Simulation summary

Pt2PdCo3 in P3m1; HSE; D(E) averaged from about 0.2 eV below to about 0.2 eV above E$_{F}$ 0.472 states/eV per atom; spin polarization near E$_{F}$ -45.59 %; largest local magnetic moment (spin contribution) 2.373 μB
InAlAsSb in P4/mmm, on the lattice of InGaAsSb; GGA-PBEsol; D(E) averaged from about 0.2 eV below to about 0.2 eV above E$_{F}$ 0.565 states/eV per atom; ⟨v$_{F}$⟩ 7.230 10⁵ m/s
tetragonal Hf-Ti-Ru compound Hf$_{2}$TiRu in No. 123; GGA-PBEsol; D(E) averaged from about 0.2 eV below to about 0.2 eV above E$_{F}$ 1.303 states/eV per atom; ⟨v$_{F}$⟩ 2.944 10⁵ m/s; G$_{VRH}$ 67.29 GPa; Young's modulus (Voigt–Reuss–Hill average) 175.1 GPa; C11 266.6 GPa; C12 92.98 GPa
orthorhombic Pt$_{6}$InGe (platinum indium germanide) in No. 69; r²SCAN; D(E) averaged from about 0.2 eV below to about 0.2 eV above E$_{F}$ 0.564 states/eV per atom
orthorhombic TaRh$_{2}$B$_{4}$ (tantalum rhodium boride) in No. 71; r²SCAN; D(E) averaged from about 0.2 eV below to about 0.2 eV above E$_{F}$ 0.204 states/eV per atom; G$_{VRH}$ 169.9 GPa; Young's modulus (Voigt–Reuss–Hill average) 432.2 GPa; Poisson's ratio (Voigt–Reuss–Hill average) 0.272; longitudinal sound speed in the polycrystalline material 7.089 km/s; polycrystalline shear wave velocity 3.970 km/s
orthorhombic Eu-Au compound EuAu in No. 63; optPBE-vdW (remark: doubtful: the average over energy may be far from the value at the Fermi level itself, and can even change the other way); D(E) averaged from about 0.2 eV below to about 0.2 eV above E$_{F}$ 1.827 states/eV per atom
tetragonal HgSnSTe in No. 123, in the PbSnSTe lattice; r²SCAN; D(E) averaged from about 0.2 eV below to about 0.2 eV above E$_{F}$ 0.285 states/eV per atom; ⟨v$_{F}$⟩ 7.420 10⁵ m/s
tetragonal Rh-Mg-In compound Rh$_{3}$Mg$_{2}$In in No. 123, in the Rh$_{3}$Zn$_{2}$In lattice; GGA-PBEsol; D(E) averaged from about 0.2 eV below to about 0.2 eV above E$_{F}$ 0.373 states/eV per atom; G$_{VRH}$ 91.10 GPa; Young's modulus (Voigt–Reuss–Hill average) 236.5 GPa; C11 281.3 GPa; C12 150.4 GPa; C13 151.1 GPa
tetragonal HfZr$_{4}$N$_{5}$ (hafnium zirconium nitride) in No. 139, (001) in-plane biaxial strain of -2.4%; AM05; D(E) averaged from about 0.2 eV below to about 0.2 eV above E$_{F}$ 0.304 states/eV per atom
orthorhombic W$_{3}$CrB$_{4}$ (tungsten chromium boride) in No. 44, +1.5% uniaxial strain parallel to [100]; LDA; D(E) averaged from about 0.2 eV below to about 0.2 eV above E$_{F}$ 0.465 states/eV per atom
cubic Sc-Hf-Co-Ni compound ScHfCoNi in No. 216; LDA; D(E) averaged from about 0.2 eV below to about 0.2 eV above E$_{F}$ 0.858 states/eV per atom; ⟨v$_{F}$⟩ 4.157 10⁵ m/s
cubic V-Fe-Al compound VFe$_{2}$Al in No. 225, (001) biaxial strain, ε$_{∥}$ = +1%, ε$_{⊥}$ = 0; AM05; D(E) averaged from about 0.2 eV below to about 0.2 eV above E$_{F}$ 0.121 states/eV per atom
tetragonal Sc-Ag-Al compound Sc$_{5}$Ag$_{4}$Al in No. 123, (100) in-plane biaxial strain of +0.75%; r2SCAN+SOC; D(E) averaged from about 0.2 eV below to about 0.2 eV above E$_{F}$ 0.650 states/eV per atom
FeCoPI, two-dimensional (2D) nanosheet, isotropic in-plane strain of +1%; r²SCAN; D(E) averaged from about 0.2 eV below to about 0.2 eV above E$_{F}$ 0.600 states/eV per atom
La2Rh4IrAs3 in P-4m2; LDA; D(E) averaged from about 0.2 eV below to about 0.2 eV above E$_{F}$ 0.890 states/eV per atom
tetragonal MgGe$_{2}$ (magnesium germanide) in No. 136; MGGAC; D(E) averaged from about 0.2 eV below to about 0.2 eV above E$_{F}$ 0.333 states/eV per atom